Computed values

| crystal | system | theory | remark | result |
|---|---|---|---|---|
| monoclinic ZrO2 | F–Cl complex (F(i)–Cl(O)), lowest formation energy configuration for each q | DD-r2SCAN | not checked against measurements | relaxation volume (charge +2, Fermi level at the valence band top) 18.8 Å³; relaxation volume (charge +2, Fermi level at the conduction band bottom) 19.4 Å³; slope of the formation energy with tensile biaxial strain in the (001) plane (charge +2, Fermi level at the valence band top) -13 meV/%; slope of the formation energy with tensile strain under uniaxial stress along [100] (charge +2, Fermi level at the valence band top) -79 meV/% |
| CF3C(O)CC(CF)O adsorbate on Al/Cu-terminated θ-phase CuAl2(101) | - | rev-vdW-DF2 | - | longest C-F bond length within the adsorbate 1.44 Å |
| (CH3)2NNH2* dissociating to N(CH3)2* + NH2* on Ru(0001) carrying 1.9 preadsorbed (Cp) per square nanometre | slab cell with a surface area of 1.59 nm² | r2SCAN+rVV10//rev-vdW-DF2 | the same calculation in rev-vdW-DF2 missed its lab check on clean surfaces' barriers; the clean surface's cell may differ in width | energy of the transition state less that on the clean surface, both relative to the gas 0.59 eV |
| AlN | Re replacing Al, spin-polarized, total moment 2 μB at charge state +2 and 1 μB at charge state +1 | DD-r2SCAN | such values missed their lab check | vertical emission energy if radiative (electron capture at charge +2) 3.00 eV; vertical photoionization energy (electron release from charge +1) 4.56 eV; vertical emission energy if radiative (hole capture at charge +1) 2.09 eV; vertical photoionization energy (hole release from charge +2) 3.65 eV |